Simulation summary

Crystal	Symmetry	System	Functional	Remark	Axial ⁹¹Zr hyperfine coupling b (A∥ = a + 2b) [MHz]
HfZrO4	Pc	F on O's site next to La on Hf's site, polar orthorhombic phase, Hf and Zr in alternate (001) planes, charge -1, spin 1/2, on the O site with 1 Hf and 2 Zr at a mean 2.11 Å, about C1 symmetry, nucleus: Zr with 6 O at 2.10 to 2.40 Å and 1 F at 2.16 Å, with the most spin	PBEsol on HSE06 geometries	hardly checked against measurements for such a metal; the orbital term is left out, and may be large; the isotropic part lacks core polarization	-12.1